Relaxed structures from a DFT study of the reaction Si3H8* → SiH3SiH2* + SiH3* on Si-terminated NbSi2(10-12) precovered with 7.8 CH3 per nm²

They can include metastable forms and reference structures, such as a clean host or a free molecule. Learned potentials proposed many of the starting structures, and made any amorphous part.

A slab (C12H36Nb27Si60), relaxed in rev-vdW-DF2 with the first 45 atoms held:
135
Lattice="14.3393 0 0 -4.658 10.7008 0 0 0 25" pbc="T T F"
Si 10.837 1.617 6
Si 6.56 2.243 6.037
Si -0.275 5.184 6
Si 9.787 5.81 6.037
Si 2.952 8.751 6
Si -1.325 9.377 6.037
Si 13.782 0.504 6.487
Si 2.67 4.071 6.487
Si 5.897 7.638 6.487
Nb 8.364 0.541 6.881
Si 4.105 1.081 6.863
Nb 11.592 4.108 6.881
Si 7.332 4.648 6.863
Nb 0.479 7.674 6.881
Si 10.559 8.215 6.863
Nb 0.284 2.986 7.313
Nb 3.511 6.553 7.313
Nb 6.738 10.12 7.313
Nb 1.702 0.082 7.744
Nb 4.929 3.648 7.744
Nb 8.156 7.215 7.744
Si 9.119 3.031 7.763
Si -1.993 6.598 7.763
Si 1.234 10.165 7.763
Si 12.238 1.901 8.138
Si 1.126 5.468 8.138
Si 4.353 9.035 8.138
Si 6.803 2.023 8.588
Si 2.526 2.649 8.626
Si 10.03 5.59 8.588
Si 5.753 6.216 8.626
Si -1.082 9.157 8.588
Si 8.981 9.783 8.626
Si 9.748 0.911 9.076
Si -1.364 4.478 9.076
Si 1.863 8.045 9.076
Nb 4.331 0.947 9.47
Si 0.071 1.487 9.451
Nb 7.558 4.514 9.47
Si 3.298 5.054 9.451
Nb 10.785 8.081 9.47
Si 6.525 8.621 9.451
Nb 10.589 3.393 9.901
Nb -0.523 6.96 9.901
Nb 2.704 10.526 9.901
Nb 11.996 0.492 10.288
Si 5.061 3.442 10.304
Si 8.328 7.025 10.315
Nb 4.134 7.642 10.29
Si -2.794 10.585 10.334
Nb 0.904 4.069 10.412
Si 8.211 2.304 10.687
Si 11.409 5.826 10.697
Si 0.335 9.413 10.703
Si 1.759 6.654 11.086
Si 4.946 10.206 11.134
Si 12.837 3.056 11.309
Si 5.975 6.024 11.261
Si 9.181 9.573 11.274
Si 2.668 2.47 11.44
Si 5.672 1.346 11.797
Si 8.91 4.934 11.76
Si -2.164 8.485 11.773
Nb 0.262 1.28 12.002
Nb 3.597 5.015 11.97
Nb 6.74 8.534 11.959
Si 10.394 1.887 12.089
Si -0.81 5.47 12.092
Si 2.556 8.994 12.111
Nb 6.579 3.772 12.318
Nb 3.361 0.168 12.407
Nb 9.833 7.342 12.388
Nb 7.975 0.815 12.799
Nb 0.208 7.885 12.809
Si 12.028 0.257 12.906
Nb 11.123 4.418 12.911
Si 4.46 7.572 12.864
Si 1.284 4.955 13.201
Si 7.443 6.341 13.236
Si 4.261 2.846 13.3
Si -3.602 9.939 13.421
Si 8.855 3.164 13.52
Si 1.038 10.264 13.524
Si -2.243 6.681 13.726
Si 5.218 9.927 13.767
Si 2.461 6.953 13.964
H -1.545 3.829 14.212
Si 13.513 1.474 14.353
H 9.341 7.742 14.358
H 3.291 0.446 14.547
H 11.331 2.717 14.533
C 9.693 8.8 14.601
C 12.387 2.96 14.779
H 1.009 3.082 14.825
H 8.729 9.291 14.801
C -2.272 10.527 14.787
H 7.584 0.835 14.946
C 0.994 4.18 14.937
H -0.236 8.178 14.888
C 6.641 0.209 15.067
H 10.373 4.875 15.055
C 7.092 5.96 15.087
C -1.042 7.408 15.068
C 4.227 2.845 15.226
H 6.093 5.513 15.217
C 11.125 5.681 15.203
H 1.759 0.531 15.35
H 0.057 4.476 15.424
H 3.896 3.846 15.539
H 7.836 5.253 15.486
H 10.245 8.667 15.543
H -1.898 9.75 15.46
H 5.264 2.731 15.582
H 1.828 4.462 15.59
H 10.535 6.503 15.63
H -0.559 6.561 15.575
C 5.557 9.676 15.64
H 5.984 0.844 15.676
H 3.592 2.097 15.722
H 7.133 6.892 15.674
H 2.303 10.043 15.661
H 12.398 3.252 15.84
C 2.798 6.883 15.848
H -1.685 7.914 15.802
H 6.429 9.031 15.824
H 11.856 5.334 15.944
H 3.618 6.193 16.1
H 5.747 10.665 16.089
C 13.671 0.823 16.155
H 3.093 7.886 16.192
H 4.688 9.237 16.153
H 9.613 10.627 16.332
H 1.899 6.588 16.409
H 12.666 0.654 16.574
H -0.215 1.649 16.732
